Calculated properties

According to r2SCAN, Ti2FeRh5B2 (space group P4/mbm) has a mass density of 9.11 g/cc, an energy relative to competing phases of 63 meV atom⁻¹, a cohesion energy of 6.01 eV/atom and a DOS at EF of 0.52 per eV per atom. According to r2SCAN, hexagonal ZrTiAs2 (space group P63mc) has a mass density of 6.35 g/cc, an energy relative to competing phases of 9 meV atom⁻¹, a cohesion energy of 5.22 eV/atom and a DOS at EF of 0.41 per eV per atom. According to PBEsol, cubic YZrCo4 (space group F-43m) has a mass density of 8.42 g/cc, an energy relative to competing phases of 27 meV atom⁻¹ and a DOS at EF of 1.03 per eV per atom. At the r2SCAN level, monoclinic GeW2O6 (space group P21/m) shows a mass density of 6.88 g/cc, an energy relative to competing phases of 47 meV atom⁻¹, a cohesion energy of 6.12 eV/atom and a DOS at EF of 0.09 per eV per atom. According to r2SCAN, tetragonal Fe3Co2Ni (space group P4/mmm) has a mass density of 8.32 g/cc, an energy relative to competing phases of 55 meV atom⁻¹, a cohesion energy of 4.81 eV/atom and a DOS at EF of 0.87 per eV per atom. According to r2SCAN, hexagonal LaCmAu2 (space group P63/mmc) has a mass density of 11.22 g/cc, an energy relative to competing phases of 125 meV atom⁻¹, a cohesion energy of 4.37 eV/atom and a DOS at EF of 0.89 per eV per atom. According to r2SCAN, Ba2MgMoO6 (space group Fm-3m) has a mass density of 6.15 g/cc, an energy relative to competing phases of -38 meV atom⁻¹ and a cohesion energy of 5.73 eV/atom. At the r2SCAN level, tetragonal YCr (space group P4/nmm) shows a mass density of 4.85 g/cc, an energy relative to competing phases of 89 meV atom⁻¹, a cohesion energy of 3.71 eV/atom and a DOS at EF of 0.74 per eV per atom. According to r2SCAN, cubic beryllia (space group Pa-3) has a mass density of 3.08 g/cc, an energy relative to competing phases of 376 meV atom⁻¹ and a cohesion energy of 5.92 eV/atom. In the lab, BeO (P63mc) shows a density of 3.01 g/cm³ (theoretical density) and a cohesive energy of 6.12 eV per atom (heats of formation). According to r2SCAN, tetragonal KGaTe2 (space group I4/mcm) has a mass density of 4.63 g/cc, an energy relative to competing phases of -41 meV atom⁻¹ and a cohesion energy of 2.90 eV/atom. At the r2SCAN level, monoclinic Ca2TiSe4 (space group Cm) shows a mass density of 4.08 g/cc, an energy relative to competing phases of 59 meV atom⁻¹, a cohesion energy of 4.53 eV/atom and a DOS at EF of 0.12 per eV per atom. According to r2SCAN+rVV10, VPdCuP2 (space group Pmn21) has a mass density of 6.78 g/cc, an energy relative to competing phases of 51 meV atom⁻¹, a cohesion energy of 4.64 eV/atom and a DOS at EF of 0.39 per eV per atom. At the r2SCAN level, rhombohedral Ru3Pt3Ga (space group R-3m) (spin polarization neglected) shows a mass density of 15.85 g/cc, a cohesion energy of 5.73 eV/atom and a DOS at EF of 0.839 per eV per atom. According to r2SCAN+U, rhombohedral Fe2GaVO6 (space group R3) has a mass density of 5.41 g/cc and an energy relative to competing phases of 29 meV atom⁻¹. According to r2SCAN, monoclinic AgZn5C3 (space group Pc) has a mass density of 6.55 g/cc, an energy relative to competing phases of 31 meV atom⁻¹, a cohesion energy of 3.66 eV/atom and a DOS at EF of 0.13 per eV per atom. At the r2SCAN level, ScZr2Nb2Mn4Fe4Al2 (space group I-4) shows a mass density of 6.57 g/cc, a cohesion energy of 4.64 eV/atom and a DOS at EF of 0.873 per eV per atom.